Crystal, Space group, System, Method, Remark, Result
diamond-cubic Ge, Fd-3m, "N on Ge's site next to interstitial H, at the measured lattice, charge 0", r²SCAN, -, mean Bader charge on 3 Ge atoms at 2.2 Å from the defect centre 0.38 e; atoms-in-molecules (AIM) charge of one germanium atom 2.6 Å from the defect's center -0.12 e; mean Bader charge on 6 Ge atoms at 3.9 Å from the defect centre -0.01 e; atoms-in-molecules (AIM) charge of one germanium atom 4.0 Å from the defect's center -0.01 e; mean Bader charge on 3 Ge atoms at 4.1 Å from the defect centre -0.01 e
rutile germanium dioxide, -, "oxygen divacancy, charge +2, atom: Ge with 4 O at 1.86 to 1.90 Å, 1.9 Å from the defect", r²SCAN, the vacancy's electrons may be shared out unevenly, Ge Bader charge q (ground state) 1.90 e; Δq_Bader(Ge) relative to the pristine bulk -0.68 e